Computed values

Task: estimate the HISS result for a Si dangling bond bonded to two O atoms and one Si atom near the interface between SiO2 and Si(001) in model 2 (0.9 Å into the amorphous SiO2 from interface 1, total charge -1, reaction: Si-H + H in a bond of the channel → bare Si + H2) (remark: one path at one site in one model; the bonds that change differ from those named; an end point may not be fully relaxed; the path dips below its end; the same calculation in HSE06 missed its lab check).
Answer: energy of the final state relative to the neutral dangling bond alone, H2 in the gas and an electron at the conduction edge of Si 0.98 eV